Simulation summary

r2SCAN meta-GGA run on MgCa₃S₃O (Amm2, no. 38) finished: mean atomic volume = 21.0 Å3/atom
vdW-DF3-opt1 run on Zn₂CuY₃ (P4/mmm, no. 123) finished: mean atomic volume = 21.1 Å3/atom
SevenNet-0 (machine-learned potential) run on Zn₄Mn₃Sc₂ (Fmmm, no. 69) finished: mean atomic volume = 15.1 Å3/atom
MACE-MPA-0 (machine-learned potential) run on ordered Ta₀.₅Nb₁.₅O₅ (Pm, no. 6) finished: mean atomic volume = 17.7 Å3/atom
r2SCAN meta-GGA run on Al₄AgNi₃ (Im-3m, no. 229) finished: mean atomic volume = 12.8 Å3/atom
PET-OMat-S (machine-learned potential) run on Cu₄Co₄Ru (I4/mmm, no. 139) finished: mean atomic volume = 11.7 Å3/atom
HSE06 hybrid DFT run on Rh₄RuV (P2/m, no. 10) finished: mean atomic volume = 13.3 Å3/atom
r2SCAN meta-GGA run on GaAgLa₆ (I4/mmm, no. 139) finished: mean atomic volume = 31.7 Å3/atom